Calculated properties

Within r2SCAN-D4/SMD//B3LYP-D4, the aqueous cleavage of the Si-Si bond of SiH(SiH3)2-SiH3 (a cluster model of silicon) by F⁻ (4 further explicit waters, etchant at 1 mol/L, an alternative to the lowest path found, associative path) (remark: this method missed its lab check) is found to have a Gibbs energy barrier at 25 °C (largest rise from the reactants or any minimum reached first) of 121.9 kJ/mol.

Ti–O bond cleavage by HCl in the titanium silicate cluster model Ti(OH)3-OSi(OH)3 in aqueous solution (3 extra explicit H2O, [preassociated etchant] = 1 M, via initial coordination of the entering group to the metal) was studied in ωB97M-V/C-PCM//B3LYP-D4 (remark: this method missed its lab check; the metal has fewer neighbors than in many solids, so may react far more easily than its film; the metal may hold too few waters; ωB97M-V's barriers on metals are below measured ones; forms with a further bridge, which can be much lower, were left out), where its Gibbs energy barrier at 25 °C (largest rise from the reactants or any minimum reached first) equals 50.5 kJ/mol and its log10 of the Eyring rate per bond in s⁻¹ (25 °C, 1 mol/L of preassociated etchant) equals 3.9.

Within LC-ωPBE-D3(BJ)/SMD//B3LYP-D4, the aqueous cleavage of the Ge-Ge bond of Ge(GeH3)3-GeH3 (a cluster model of germanium) by water (helped by NH3) (3 further explicit waters, etchant at 1 mol/L, direct path with no adduct) (remark: this method missed its lab check; ωB97M-V's barriers for Ge and SiGe are far above those from measured etch rates) is found to have a Gibbs energy barrier at 25 °C (largest rise from the reactants or any minimum reached first) of 153.7 kJ/mol and a log10 of the Eyring rate per bond in s⁻¹ (25 °C, 1 mol/L of etchant) of -14.1.

Within LC-ωPBE-D3(BJ)/SMD//B3LYP-D4, the H3PO4-assisted Si(NH2)2F-NHSiH3 + H2O reaction (aqueous Si–N cleavage, silicon nitride cluster model) (1 M etchant, 3 more waters treated explicitly, associative channel) (remark: this method missed its lab check; probably overstates the barrier, as another protonated group would leave first; another of the molecules may react from a side branch more easily; ωB97M-V's Si-N barriers are far below those from measured etch rates) is found to have a Gibbs energy barrier at 25 °C (largest rise from the reactants or any minimum reached first) of 66.5 kJ/mol and a log10 of the Eyring rate per bond in s⁻¹ (25 °C, 1 mol/L of etchant) of 1.1.

Within r2SCAN-D4/SMD//B3LYP-D4, the aqueous cleavage of the Si-H bond of Si(SiH3)3-H (a cluster model of silicon) by OH⁻ (2 further explicit waters, etchant at 1 mol/L, an alternative to the lowest path found, associative path) (remark: this method missed its lab check) is found to have a Gibbs energy barrier at 25 °C (largest rise from the reactants or any minimum reached first) of 61.0 kJ/mol.

Within r2SCAN-D4/SMD//B3LYP-D4, the aqueous cleavage of the Hf-O bond of HfF3-OHf(OH)3 (a cluster model of HfO2) by OH⁻ (3 further explicit waters, etchant at 1 mol/L, hydrolysis) (remark: this method missed its lab check; the metal has fewer neighbors than in many solids, so may react far more easily than its film; the metal may hold too few waters; ωB97M-V's barriers on metals are below measured ones; forms with a further bridge, which can be much lower, were left out) is found to have a Gibbs energy barrier at 25 °C (largest rise from the reactants or any minimum reached first) of 62.9 kJ/mol and a log10 of the Eyring rate per bond in s⁻¹ (25 °C, 1 mol/L of etchant) of 1.8.

Within LC-ωPBE-D3(BJ)/SMD//B3LYP-D4, the aqueous cleavage of the Si-O bond of Si(CH3)F2-OSiH3 (a cluster model of a low-k organosilicate) by water (3 further explicit waters, in pure water, an alternative to the lowest path found, associative path) (remark: this method missed its lab check) is found to have a Gibbs energy barrier at 25 °C (largest rise from the reactants or any minimum reached first) of 73.4 kJ/mol.

Within ωB97M-V/C-PCM//B3LYP-D4, the NH3-assisted Si(NHSiH3)2(NH2)-NHSiH3 + H2O reaction (aqueous Si–N cleavage, silicon nitride cluster model) (1 M etchant, 3 more waters treated explicitly, associative channel) (remark: this method missed its lab check; ωB97M-V's Si-N barriers are far below those from measured etch rates) is found to have a Gibbs energy barrier at 25 °C (largest rise from the reactants or any minimum reached first) of 82.5 kJ/mol and a log10 of the Eyring rate per bond in s⁻¹ (25 °C, 1 mol/L of etchant) of -1.7.

the WO2(OH)-NHWO2OH + HF reaction in water (W–N cleavage, cluster model of an oxidized W nitride surface) (3 additional explicit water molecules, 1 M etchant, pathway in which the metal first binds the incoming group) was studied in ωB97M-V/C-PCM//B3LYP-D4 (remark: this method missed its lab check; the metal has fewer neighbors than in many solids, so may react far more easily than its film; the metal may hold too few waters; ωB97M-V's barriers on metals are below measured ones; forms with a further bridge, which can be much lower, were left out), where its Gibbs energy barrier at 25 °C (largest rise from the reactants or any minimum reached first) equals 0.0 kJ/mol and its log10 of the Eyring rate per bond in s⁻¹ (25 °C, 1 mol/L of etchant) equals 12.8.

Within LC-ωPBE-D3(BJ)/SMD//B3LYP-D4, the breaking of the Si-O bond in a cluster model of SiO2, Si(OH)3-OSi(OH)3, on reaction with H3PO4 in the aqueous phase (1 M etchant, 4 more waters treated explicitly, associative channel) (remark: this method missed its lab check) is found to have a Gibbs energy barrier at 25 °C (largest rise from the reactants or any minimum reached first) of 68.2 kJ/mol and a log10 of the Eyring rate per bond in s⁻¹ (25 °C, 1 mol/L of etchant) of 0.8.

Within PBE0-D3(BJ)/SMD//B3LYP-D4, Si–Si bond oxidation by H2O2 in water (SiF3-Si(GeH3)3 cluster model of SiGe) (3 extra explicit H2O, [etchant] = 1 M, multistep oxidation pathway) (remark: this method missed its lab check) is found to have a Gibbs energy barrier at 25 °C (largest rise from the reactants or any minimum reached first) of 50.5 kJ/mol and a log10 of the Eyring rate per bond in s⁻¹ (25 °C, 1 mol/L of etchant) of 3.9.

the breaking of the Si-Ge bond in a cluster model of SiGe, Si(GeH3)(SiH3)(OH)-GeH3, on reaction with HF in the aqueous phase (1 M etchant, 3 more waters treated explicitly, associative channel) was studied in LC-ωPBE-D3(BJ)/SMD//B3LYP-D4 (remark: this method missed its lab check; ωB97M-V's barriers for Ge and SiGe are far above those from measured etch rates), where its Gibbs energy barrier at 25 °C (largest rise from the reactants or any minimum reached first) equals 92.5 kJ/mol and its log10 of the Eyring rate per bond in s⁻¹ (25 °C, 1 mol/L of etchant) equals -3.4.

the aqueous cleavage of the Ti-O bond of Ti(OH)3-OTi(OH)3 (a cluster model of TiO2) by HF with H3O⁺ (3 further explicit waters, etchant at 1 mol/L, its parts already together, an alternative to the lowest path found, a path on which the metal first binds the new group) was studied in r2SCAN-D4/SMD//B3LYP-D4 (remark: this method missed its lab check; the metal has fewer neighbors than in many solids, so may react far more easily than its film; the metal may hold too few waters; ωB97M-V's barriers on metals are below measured ones; forms with a further bridge, which can be much lower, were left out), where its Gibbs energy barrier at 25 °C (largest rise from the reactants or any minimum reached first) equals 62.1 kJ/mol.

Within PBE0-D3(BJ)/SMD//B3LYP-D4, the breaking of the Cd-Te bond in a cluster model of CdTe, Cd(OH)(H2O)2-TeH, on reaction with HF in the aqueous phase (3 additional explicit water molecules, 1 M etchant, pathway in which the metal first binds the incoming group) (remark: this method missed its lab check; the metal has fewer neighbors than in many solids, so may react far more easily than its film; the metal may hold too few waters; ωB97M-V's barriers on metals are below measured ones) is found to have a Gibbs energy barrier at 25 °C (largest rise from the reactants or any minimum reached first) of 75.6 kJ/mol and a log10 of the Eyring rate per bond in s⁻¹ (25 °C, 1 mol/L of etchant) of -0.4.

the aqueous cleavage of the Si-O bond of SiF3-OAl(OH)3⁻ (a cluster model of a silicate of Al) by HF2⁻ (3 further explicit waters, etchant at 1 mol/L, an alternative to the lowest path found, associative path) was studied in LC-ωPBE-D3(BJ)/SMD//B3LYP-D4 (remark: this method missed its lab check; continuum solvation is poor at so high a charge; the metal has fewer neighbors than in many solids, so may react far more easily than its film; the metal may hold too few waters; forms with a further bridge, which can be much lower, were left out), where its Gibbs energy barrier at 25 °C (largest rise from the reactants or any minimum reached first) equals 51.5 kJ/mol.

Within LC-ωPBE-D3(BJ)/SMD//B3LYP-D4, the aqueous cleavage of the Sc-O bond of Sc(OH)F(H2O)-OSc(OH)2(H2O) (a cluster model of Sc2O3) by HF2⁻ (3 further explicit waters, etchant at 1 mol/L, an alternative to the lowest path found, a path on which the metal first binds the new group) (remark: this method missed its lab check; the metal has fewer neighbors than in many solids, so may react far more easily than its film; the metal may hold too few waters; ωB97M-V's barriers on metals are below measured ones; forms with a further bridge, which can be much lower, were left out) is found to have a Gibbs energy barrier at 25 °C (largest rise from the reactants or any minimum reached first) of 49.2 kJ/mol.

Within LC-ωPBE-D3(BJ)/SMD//B3LYP-D4, the aqueous cleavage of the Si-O bond of SiF3-OSiH3 (a cluster model of SiO2) by HF2⁻ (1 further explicit water, etchant at 1 mol/L, an alternative to the lowest path found, associative path) (remark: this method missed its lab check; rough, as a constrained structure stands in for a saddle; with so few waters the barrier may be far off) is found to have a Gibbs energy barrier at 25 °C (largest rise from the reactants or any minimum reached first) of 33.8 kJ/mol.

Within r2SCAN-D4/SMD//B3LYP-D4, the aqueous oxidation of the Si-As bond of SiH2(OH)-AsH2 (a cluster model of arsenic-doped silicon) by H2O2 with HCl (microsolvated with 3 more H2O, 1 mol/L etchant, pre-formed etchant complex, alternative route, oxidation in several steps) (remark: this method missed its lab check) is found to have a Gibbs energy barrier at 25 °C (largest rise from the reactants or any minimum reached first) of 53.8 kJ/mol.

Within ωB97M-V/C-PCM//B3LYP-D4, the aqueous oxidation of the Ge-Si bond of GeHF2-SiH3 (a cluster model of SiGe) by HO2⁻ (3 further explicit waters, etchant at 1 mol/L, multistep oxidation) (remark: this method missed its lab check; counts from a minimum that may not be reached; ωB97M-V's barriers for Ge and SiGe are far above those from measured etch rates) is found to have a Gibbs energy barrier at 25 °C (largest rise from the reactants or any minimum reached first, even off the path) of 67.1 kJ/mol and a log10 of the Eyring rate per bond in s⁻¹ (25 °C, 1 mol/L of etchant) of 1.0.

Within ωB97M-V/SMD//B3LYP-D4, the aqueous cleavage of the Si-O bond of SiF-O at a corner of the cube Si8O12, whose other corners bear H (a cluster model of SiO2) by water (model with 3 extra explicit waters, reacting associatively in pure water) (remark: this method missed its lab check) is found to have a Gibbs energy barrier at 25 °C (largest rise from the reactants or any minimum reached first) of 65.2 kJ/mol and a log10 of the Eyring rate per bond in s⁻¹ (25 °C, in pure water) of 1.4.

Within LC-ωPBE-D3(BJ)/SMD//B3LYP-D4, the aqueous cleavage of the Si-C bond of SiF3-CH=CH2 (a cluster model of a low-k film, as made or after a plasma) by water (extra explicit H2O: 3, medium: pure water, path: associative, not the lowest found) (remark: this method missed its lab check) is found to have a Gibbs energy barrier at 25 °C (largest rise from the reactants or any minimum reached first) of 118.7 kJ/mol.

the aqueous cleavage of the Si-Br bond of Si(SiH3)3-Br (a cluster model of silicon after a halogen's etch) by F⁻ (2 further explicit waters, etchant at 1 mol/L, associative path) was studied in ωB97M-V/C-PCM//B3LYP-D4 (remark: this method missed its lab check; rough, as its top isn't a saddle), where its Gibbs energy barrier at 25 °C (largest rise from the reactants or any minimum reached first) equals 29.2 kJ/mol and its log10 of the Eyring rate per bond in s⁻¹ (25 °C, 1 mol/L of etchant) equals 7.7.

the aqueous oxidation of the Si-Si bond of SiF2-Si on an edge of a ten-atom cage cut from silicon and capped with H, as on a (100) face (a cluster model of silicon) by H2O2 with HCl (3 further explicit waters, etchant at 1 mol/L, its parts already together, an alternative to the lowest path found, one-step oxidation) was studied in PBE0-D3(BJ)/SMD//B3LYP-D4 (remark: this method missed its lab check), where its Gibbs energy barrier at 25 °C (largest rise from the reactants or any minimum reached first) equals 76.6 kJ/mol.

Within DLPNO-CCSD(T)/CBS//B3LYP-D4 plus ωB97M-V/SMD solvation, the SiH3-SiH3/OH⁻ etch reaction (silicon cluster model, Si-Si bond breaking, aqueous) (1 M etchant, 6 more waters treated explicitly, associative channel) (remark: this method missed its lab check) is found to have a Gibbs energy barrier at 25 °C (largest rise from the reactants or any minimum reached first) of 53.6 kJ/mol and a log10 of the Eyring rate per bond in s⁻¹ (25 °C, 1 mol/L of etchant) of 3.4.